Calculated properties

PW91 predicts that ScCoO3 (P63/mmc) (at 3 GPa) (remark: doubtful: it includes the strain energy of another functional's geometry) has a ΔH relative to P4mm of -318.4 meV atom⁻¹.